Compound; Symmetry; System; Functional; Computed E_gap [eV]
monoclinic CoAl2Si2(010); C2/m, No. 12; 5.5 Å film; HSE; 0.0